Computed values

formula  case  theory  remark  result
the reaction Rh(acac)(cod)* + O* → Rh(cyclo[CH2CH2CHCHCH2CHCHCH])(acac)* + OH* on Rh(111)  acac: acetylacetonate, cod: 1,5-cyclooctadiene  harmonic transition-state theory on RPBE//rev-vdW-DF2  -  log₁₀(k1/s⁻¹), forward step, per site with θ = 1 for each adsorbed reactant, T = 200 °C -6.9; log₁₀(k1/s⁻¹), forward step, per site with θ = 1 for each adsorbed reactant, T = 300 °C -3.4; log₁₀(k1/s⁻¹), forward step, per site with θ = 1 for each adsorbed reactant, T = 400 °C -0.9; log10 of the reverse rate constant in s⁻¹ at 300 °C, per site at unit coverages 0.3
formation of 2 SiH₃* from Si₂H₆* on Mo(110) at a precoverage of 4.5 N(CH₃)₂ nm⁻²  surface cell area 1.12 nm²  harmonic transition-state theory on optB88-vdW//rev-vdW-DF2  the same calculation in rev-vdW-DF2 missed its lab check on clean surfaces' barriers; it may split as it lands; only an estimate, as no saddle converged  log10(kf/s⁻¹) at 200 °C -0.8; log10(kf/s⁻¹) at 300 °C 1.0; log10(kf/s⁻¹) at 400 °C 2.3
*CH₃CH(CH₃)CHC(CH₃)CH₃ → *CH₃C(CH₃)CHC(CH₃)CH₃ + *H over Ru(0001)  -  harmonic transition-state theory on rev-vdW-DF2  this method missed its lab check on barriers  log10(kf/s⁻¹) at 200 °C 12.1; log10(kf/s⁻¹) at 300 °C 12.3; log10(kf/s⁻¹) at 400 °C 12.5; log10 of the reverse rate constant in s⁻¹ at 300 °C, per site at unit coverages 6.5; log10 of the reaction probability per incident gas molecule at 300 °C 0.0
the reaction C2H5* → C2H4* + H* on Ir(211)  -  harmonic transition-state theory on r2SCAN+rVV10//rev-vdW-DF2  the same calculation in rev-vdW-DF2 missed its lab check on barriers  log10(kf/s⁻¹) at 200 °C 10.3; log10(kf/s⁻¹) at 300 °C 10.8; log10(kf/s⁻¹) at 400 °C 11.1; log10 of the reverse rate constant in s⁻¹ at 300 °C, per site at unit coverages 3.7